ScAsO<sub>3</sub> [R3m, No. 160] was studied in r2SCAN meta-GGA, where its E above hull equals 29 meV per atom, its E<sub>coh</sub> per atom equals 5.62 eV atom⁻¹ and its density equals 3.84 g/cm³. Ni<sub>2</sub>Pd<sub>6</sub>Pt [C2/m, No. 12] was studied in r2SCAN meta-GGA, where its N(E<sub>F</sub>) equals 0.90 per eV per atom.